Within r²SCAN+rVV10, Cu2CdGeTe4 in I-42m is found to have a 3d orbital population per Cu atom (occupied states) of 9.8, a centroid of the occupied Cu 3d PDOS (E_VBM = 0) of -2.45 eV, a 4d orbital population per Cd atom (occupied states) of 10, a centroid of the occupied Cd 4d PDOS (E_VBM = 0) of -9.11 eV, a 4s orbital population per Ge atom (occupied states) of 1.5 and a centroid of the occupied Ge 4s PDOS (E_VBM = 0) of -9.72 eV. Zn2SrAs2 in Pnma was studied in DFT (r2SCAN), where its 3d orbital population per Zn atom (occupied states) equals 10, its centroid of the occupied Zn 3d PDOS (E_VBM = 0) equals -7.56 eV, its 4s orbital population per As atom (occupied states) equals 1.8, its centroid of the occupied As 4s PDOS (E_VBM = 0) equals -11.05 eV, its 4p orbital population per As atom (occupied states) equals 4.8 and its centroid of the occupied As 4p PDOS (E_VBM = 0) equals -2.80 eV. Sn3Pt2La3 in Cmcm was studied in DFT (r2SCAN), where its 5d orbital population per La atom (occupied states) equals 2.1, its centre of gravity of the occupied La 5d states with respect to the Fermi energy equals -2.22 eV, its 4f orbital population per La atom (occupied states) equals 0.2, its centre of gravity of the occupied La 4f states with respect to the Fermi energy equals -1.62 eV, its 5d orbital population per Pt atom (occupied states) equals 9.0 and its centre of gravity of the occupied Pt 5d states with respect to the Fermi energy equals -3.21 eV. Within r²SCAN+U, CrInNa2O4 in P2/m is found to have a 2p orbital population per O atom (occupied states) of 5.1 and a centroid of the occupied O 2p PDOS (E_VBM = 0) of -2.50 eV. PaLaS3 in Pnma was studied in DFT (r2SCAN), where its 5d orbital population per La atom (occupied states) equals 1.8, its 4f orbital population per La atom (occupied states) equals 0.2, its centre of gravity of the occupied La 4f states with respect to the Fermi energy equals -3.01 eV, its 6d orbital population per Pa atom (occupied states) equals 2.4, its 5f orbital population per Pa atom (occupied states) equals 1.7 and its centre of gravity of the occupied Pa 5f states with respect to the Fermi energy equals -1.27 eV. Within r²SCAN+U, PuMn2RbBr8 in P-3 is found to have a 4p orbital population per Rb atom (occupied states) of 6.0, a centroid of the occupied Rb 4p PDOS (E_VBM = 0) of -10.08 eV, a 3d orbital population per Mn atom (occupied states) of 5.2, a centroid of the occupied Mn 3d PDOS (E_VBM = 0) of -3.32 eV, a 6d orbital population per Pu atom (occupied states) of 1.8 and a 5f orbital population per Pu atom (occupied states) of 5.3. Within r²SCAN+rVV10, C26H22N4O2 in P-1 is found to have a 2p orbital population per C atom (occupied states) of 2.7, a centroid of the occupied C 2p PDOS (E_VBM = 0) of -5.42 eV, a 1s orbital population per H atom (occupied states) of 0.6, a centroid of the occupied H 1s PDOS (E_VBM = 0) of -6.57 eV, a 2p orbital population per O atom (occupied states) of 4.7 and a centroid of the occupied O 2p PDOS (E_VBM = 0) of -4.91 eV. Within DFT (r2SCAN), Rh2MgY in Fm-3m is found to have a 4d orbital population per Y atom (occupied states) of 2.2, a centre of gravity of the occupied Y 4d states with respect to the Fermi energy of -2.53 eV, a 4d orbital population per Rh atom (occupied states) of 8.6 and a centre of gravity of the occupied Rh 4d states with respect to the Fermi energy of -2.02 eV.